Computed values

Task: estimate the SCAN result for In₂CS (P4̄m2, no. 115).
Answer: mean atomic volume 20.6 Å³/atom

Task: estimate the optB86b-vdW result for BeAg2SnTe3Se (P1) (remark: doubtful: it includes the strain energy of another functional's geometry).
Answer: energy of mixing ΔE_mix (reference states: BeAg₂SnSe₄ and BeAg₂SnTe₄, both in space group I4̄) 5.723 meV/atom

Q: What does evGW0@r²SCAN give for Sn₂O₃ (C2/m, no. 12) (+2% (001) biaxial strain, out-of-plane dimension fixed)?
A: The calculated min. direct gap is 3.428 eV.

Task: estimate the HSE result for Zr6Cr3CuIr2 (Cmmm).
Answer: calculated electronic band gap 0.00 eV

Task: estimate the mTASK result for LiTaPtHg (F4̄3m, no. 216).
Answer: directionally averaged hole effective mass (harmonic mean) 0.340 m_e

Q: What does GGA-PBEsol give for Mg₃Zn₃HfO₈ (C2/m, no. 12)?
A: The Debye temperature from elastic constants is 521.1 K.

Task: estimate the rVV10 result for ordered WS₀.₅TeSe₀.₅ (Cm, no. 8) (remark: doubtful: it relaxed to a cell whose proportions differ from the given one's by over 8%).
Answer: m_e* 0.55 m_e

Task: estimate the r²SCAN result for Ga₃AlN₃Sb (Cm, no. 8).
Answer: density 5.712 g/cm^3, average nearest-neighbor distance 2.029 Å, lattice constant a 7.064 Å, unit-cell edge length b 6.989 Å, c 5.851 Å and β (conventional cell) 126.4 °